Calculated properties

otherwise H-terminated Si(110), reaction PH3(g) → PH2* + H* (dissociative adsorption) at two top atoms that face each other across a trough (bare Si and bare Si), surface cell area 1.25 nm² by r²SCAN+rVV10 => formed P-Si bond length in the final state (FS) 2.28 Å, formed H-Si bond length in the final state (FS) 1.49 Å